DFT results

With PBEsol ΔSCF on r2SCAN+rVV10 geometries, we obtain for a surface Si atom (bonded to 3 N; 0.1 Å below the adsorbate-free surface's top heavy atom; one of 2 alike) beside intact adsorbed CO on bare (10-10)-oriented β-Si3N4 surface (at a coverage of 0.76/nm²) (remark: its lab check passed, but had no case like this; a bond of the surface opens; less sure, as electrons probably drifted into a level that the hole pulls down) a Si 2p3/2 binding energy (referenced to the vacuum level of the adsorbate-free surface, calibrated to one measured line) of 107.61 eV and a ΔE_B(Si 2p3/2) relative to the substrate line of 0.34 eV.